mBEEF predicts that tantalum diarsenide (P4/nmm) has a DOS within ~0.2 eV of EF of 0.330 states/eV per atom.
BEEF-vdW gives digallium pentatelluride (Cmc2₁) a conduction-band effective mass of 0.34 m_0.
DFT-r2SCAN predicts that Pd₂NiSn₄ (R3̄m) has a length of lattice vector a of 4.215 angstrom, a unit-cell edge length c of 27.61 angstrom, a crystallographic density Dx of 8.753 g/cm^3 and an average nearest-neighbor distance ⟨dNN⟩ of 2.640 angstrom.
DFT-r2SCAN predicts that Ba2SrSiCl2 (Immm) has a DOS within ~0.2 eV of EF of 0.139 states/eV per atom.